Simulation summary

| formula | symmetry | system | functional | remark | net magnetic moment μ [μB/atom] |
|---|---|---|---|---|---|
| neptunium iodide (NpI$_3$) | #63 | - | HSE06+D3(BJ) | - | 1.00 |
| Fe-Pt-Ni compound FePt$_3$Ni$_4$ | #71 | (010) slab, film thickness 5.6 Å | r²SCAN | - | 1.00 |
| Ra2LaOsO6 | Fm-3m | (110) surface, 12.2 Å film | r²SCAN | not the ground state | 0.30 |
| yttrium iron germanide (YFe$_4$Ge$_2$) | #136 | (100) slab, film thickness 10.7 Å | HSE | - | 1.48 |
| cobalt gallium germanide (CoGaGe) | #129 | (001) slab, film thickness 10.9 Å | HSE | - | 0.33 |
| Pt$_3$V$_2$Se$_5$Te$_5$ | #8 | two-dimensional (2D) nanosheet, 2L | HSE06+D3(BJ) | - | 0.14 |
| Sm-Ag-Pb compound SmAgPb | #186 | (10-10) slab, film thickness 4.2 Å | PBEsol+SOC | - | 2.02 |
| Mn2Ni4Zn3 | C2/m | (100) surface, 11.2 Å film | HSE | - | 1.12 |
| nickel antimonide (Ni$_8$Sb) | #139 | - | MVS | - | 0.46 |
| Ba2LaRhO6 | Fm-3m | (110) surface, 6.0 Å film | r2SCAN+D3(BJ) | - | 0.20 |
| strontium chromium fluoride (SrCrF$_6$) | #166 | (11-20) slab, film thickness 7.1 Å | GGA-PBEsol | - | 0.25 |
| Mn-Fe-Pt-Al compound MnFe$_3$Pt$_2$Al$_6$ | #107 | - | BEEF-vdW | - | 0.20 |
| Ti-Nb-Pt compound Ti$_2$NbPt$_3$ | #74 | - | GAM | - | 0.00 |
| Fe2Mn | P-3m1 | - | HSE | doubtful | 3.26 |
| (100)-oriented RuNiLaBaO$_6$ surface | #82 | film thickness 8.3 Å | r2SCAN+rVV10 | - | 0.50 |
| (0001)-oriented D019 AlNi$_3$ surface | - | film thickness 8.1 Å | GGA-PBEsol | - | 0.18 |
| (100)-oriented PuSbTe surface | #129 | film thickness 10.7 Å | GGA-PBEsol | - | 1.62 |
| IrCo2Ga | F-43m | (110) surface, 6.2 Å film | r2SCAN+rVV10 | - | 1.06 |
| tantalum chromium gallium carbide (TaCrGaC) | #164 | (11-20) slab, film thickness 6.0 Å | GGA-PBEsol | - | 0.26 |
| Y-Fe-Sn compound YFe$_4$Sn$_6$ | #121 | (001) slab, film thickness 9.4 Å | r²SCAN | - | 0.93 |
| Sc3RhCo2Ge3 | Amm2 | (010) surface, 5.5 Å film | r²SCAN | - | 0.36 |
| Mn-Co-Ga compound MnCo$_5$Ga$_6$ | #71 | (001) slab, film thickness 6.0 Å | r²SCAN | doubtful | 0.69 |
| Fe2CoPt3 | Cmmm | (010) surface, 17.0 Å film | GGA-PBEsol | - | 1.49 |
| silver copper fluoride (AgCuF$_3$) | #62 | (001) slab, film thickness 5.5 Å | HSE | doubtful | 0.20 |
| Ru-Co-Al compound Ru$_2$CoAl$_2$ | #139 | (001) slab, film thickness 21.1 Å | r²SCAN | - | 0.65 |
| CoFeGe4La2 | Pm | - | GGA-PBEsol | - | 0.14 |
| NdCo2P2 | I4/mmm | - | TM | - | 0.91 |
| neptunium antimonide (NpSb$_2$) | #64 | (110) slab, film thickness 4.3 Å | PBEsol+SOC | - | 1.20 |
| CsRbNiCl5 | Imm2 | - | HSE | - | 0.12 |
| MnCo3Ga4 | P4/mmm | (110) surface, 3.9 Å film | GGA-PBEsol | - | 0.75 |
| IrRbCsClBr$_5$ | #44 | - | HSE12 | - | 0.11 |
| RhBaTeO$_6$ | - | film with its surfaces parallel to the (11-20) planes, approximately 8 Å thick, indexed in the ordered unit cell, with Se on the outermost O sites | GGA-PBEsol | - | 0.04 |